Computed values

1. Ca1 La5 in P4/mmm, (110)-oriented surface, slab thickness = 7.7 Å: MACE-MPA-0 (machine-learned potential) surface energy 0.6 J/m²
2. B2 C1 La1 Pt2 in I4/mmm, (100)-oriented surface, slab thickness = 3.8 Å: PET-MAD-S 1.6 (machine-learned potential) surface energy 1.8 J/m²